Calculated properties

Calculations on the (20-1) surface of LiDyP4O12 [C2/c] (ending in O over O and P, from the bulk band edges) with HSE06 hybrid DFT (remark: 4f levels left out) yield an ionization energy of 11.1 eV.
Calculations on a (001) slab of PrIrP [I4₁md, no. 109] (top layer P, then Ir and, on the other side, top layer Pr, then Ir) with r2SCAN meta-GGA yield a mean surface energy of 1.69 J/m² and a mean tensile surface stress averaged over directions of 0.1 N/m.
With HSE06 hybrid DFT, we obtain for a complex of Be incorporated on the Ga sublattice and C incorporated on the O sublattice in monoclinic Ga₂O₃ (remark: Be_Ga–C_O(+5) has rearranged away from the named sites; Be_Ga–C_O(+5) may not be converged; C_O(+5) may not be converged) a binding energy (positive if they attract) (Fermi level at the host's own trapped hole's level) of 4.67 eV.
With r2SCAN+rVV10 with HSE06 band edges, we obtain for a N interstitial in InP (at the chemical potential limit most favorable to the defect) a formation energy with Fermi level in mid gap of 3.49 eV.
Calculations on a (101̄0) slab of gamma-In₂Se₃ [P6₁, no. 169] (top layer Se, then In₂Se₃) with r2SCAN+rVV10 yield a calculated gap at face of 1.29 eV.
Calculations on the (10-11) surface of ThFe5 [P6/mmm] (ending in Fe over Fe and Fe) with r2SCAN meta-GGA yield a work function of 3.9 eV.
Calculations on a complex of B incorporated on the Si sublattice and a H interstitial in zircon-type HfSiO₄ with PBE0 yield a transition level above valence band (+1/0) of 0.98 eV and a transition level above valence band (0/-2) of 6.16 eV.
Calculations on a (001) slab of BaCu(PO₄)F [P2₁2₁2₁, no. 19] (top layer BaO, then O, from the bulk band edges) with r2SCAN meta-GGA yield an electron affinity of 3.3 eV.
Calculations on the (0001) surface of Sr2BiIrO6 [R-3] (ending in half a plane of Bi over Sr) with r2SCAN meta-GGA yield an outer atoms move out from slab middle (Bi) of -0.18 Å.
With HSE06 hybrid DFT, we obtain for the Sr self-interstitial in SrCu₂O₂ [I4₁/amd, no. 141] (remark: further charges may be stable) a transition level above valence band (+2/+1) of 2.66 eV, a transition level below conduction band (+2/+1) of 0.53 eV, a transition level above valence band (+1/0) of 2.82 eV and a transition level below conduction band (+1/0) of 0.37 eV.
With r2SCAN meta-GGA, we obtain for a (111) slab of LaCr₂Al₂₀ [Fd3̄m, no. 227] (top layer 3 Al, then CrAl₃ and, on the other side, top layer La, then 3 Al) a mean surface energy of 1.02 J/m² and a mean tensile surface stress averaged over directions of 2.4 N/m.
Calculations on Nb migration by the vacancy mechanism in Ti [P63/mmc] (hcp, on Ti's site, paired with a vacancy of Ti) with r2SCAN meta-GGA yield a migration barrier (within the (0 0 1) plane) of 0.53 eV, a top of the highest hop in which the guest moves of 0.29 eV, a upper bound on the migration barrier (in all three dimensions) of 0.55 eV, an activation energy of diffusion of 2.76 eV, a vacancy formation energy of 2.34 eV and a solute-vacancy binding energy (positive if they attract) of 0.12 eV. As measured, Ti (β, Im-3m) has an activation energy of diffusion of 3.0138 eV (for Nb, above about 1200 C, radioactive tracer).